Simulation summary

## fluorobenzoic acid (space group P2_1/c)
r2SCAN+rVV10 results
formation energy per atom: -0.44 eV/atom